{"formula": "Bi4Sb2S2Te7", "sg": "#1", "case": "two-dimensional crystal, 2L", "xc": "HSE06+D3(BJ)", "remark": "doubtful", "electron affinity [eV]": 4.84}
{"formula": "orthorhombic strontium digermanide", "case": "neutral Ge vacancy defect (site 3 of 3), germanium-rich, 24 atoms/cell", "xc": "PET-OMat-S (machine-learned potential)", "formation energy [eV]": 1.15}
{"formula": "HfNiGe2", "sg": "#129", "xc": "MACE-MPA-0 (machine-learned potential)", "volume [Å³/atom]": 16.1}
{"formula": "ZnSiO3", "sg": "Ibam", "xc": "HSE06", "calculated widest gap near the Fermi level [eV]": 5.381, "calculated gap between filled and empty levels [eV]": 5.381}